Computed values

Task: estimate the WC result for MoHfZrN3 [I4mm].
Answer: density of states within about 0.2 eV of the Fermi level 0.464 states/eV per atom

Task: estimate the BEEF-vdW result for Ru2CoAgAl6 [Amm2].
Answer: density of states within about 0.2 eV of the Fermi level 0.369 states/eV per atom

Task: estimate the DFT (PBEsol) result for PtMoTiSi3 [Amm2].
Answer: lattice constant a 3.272 Å, lattice constant b 4.029 Å, lattice constant c 13.00 Å, density 8.199 g/cm³, mean distance to the nearest neighbour 2.522 Å and shortest distance from Pt to its first shell of neighbours 2.366 Å

Task: estimate the rev-vdW-DF2 result for YAlCl6 [C2].
Answer: theoretical band gap 4.35 eV

Task: estimate the r2SCAN+D4 result for C18H10Se2 [P21/c].
Answer: lowest optical phonon at the zone centre (negative if imaginary) 42.33 cm⁻¹, mean electronic relative permittivity 3.830 and long-wavelength refractive index (mean over directions) 1.957

Q: What does DFT (r2SCAN) give for GaInSb2 [P-4m2]?
A: The elastic constant C13 is 41.11 GPa, the elastic constant C33 is 81.54 GPa, the elastic constant C44 is 19.02 GPa, the Poisson's ratio (Hill average) is 0.331, the longitudinal speed of sound in a polycrystal is 3.407 km/s and the transverse speed of sound in a polycrystal is 1.710 km/s.

Task: estimate the HSE06+D3 result for C2H6Hg [P21/c] (pressure: 1 GPa).
Answer: theoretical smallest direct gap 5.362 eV

Task: estimate the DFT (PBEsol) result for Ir4Fe [C2/m].
Answer: density of states within about 0.4 eV of the Fermi level 0.964 states/eV per atom, shear modulus (Hill average) 196.7 GPa, Young's modulus (Hill average) 491.7 GPa, largest spin moment on one atom 2.384 μB, Poisson's ratio (Hill average) 0.250 and longitudinal speed of sound in a polycrystal 5.395 km/s

Q: What does SevenNet-l3i5 (machine-learned potential) give for perovskite-type Mn4C [Pm-3m] (+1.2% uniaxial strain along [001])?
A: The volume is 10.8 Å³/atom.

Q: What does HSE06+D3 give for Ga2Si4O11 [P-1]?
A: The theoretical band gap is 5.62 eV.

Task: estimate the HSE06+D3(BJ) result for C3H6N8 [P-1] ((001) plane strained biaxially by +2%, remaining dimensions unchanged).
Answer: theoretical band gap 5.36 eV

Task: estimate the hybrid DFT (HSE06) result for BiInAu3Ni [P3m1].
Answer: theoretical band gap 0.00 eV